DFT results

Task: estimate the MACE-MPA-0 (machine-learned potential) result for SiC (space group #187).
Answer: energy difference ΔE with respect to the Cm phase 634.7 meV atom⁻¹

Q: What does SevenNet-l3i5 (machine-learned potential) give for ZnMgO2 (space group #166)?
A: The energy difference ΔE with respect to the Cm phase is 33.99 meV atom⁻¹.

Task: estimate the DFT (PBE) result for zinc-blende GeC.
Answer: energy difference ΔE with respect to the Cm phase -335.1 meV atom⁻¹

Task: estimate the SevenNet-l3i5 (machine-learned potential) result for HfZrPb2O6 (space group #99).
Answer: energy difference ΔE with respect to the Cm phase 8.22 meV atom⁻¹

Q: What does r2SCAN meta-GGA give for zinc-blende SiSn (remark: doubtful: it includes the strain energy of another functional's geometry)?
A: The energy difference ΔE with respect to the Cm phase is 10.95 meV atom⁻¹.

Task: estimate the DFT (PBE) result for zinc-blende SiGe.
Answer: energy difference ΔE with respect to the Cm phase 5.76 meV atom⁻¹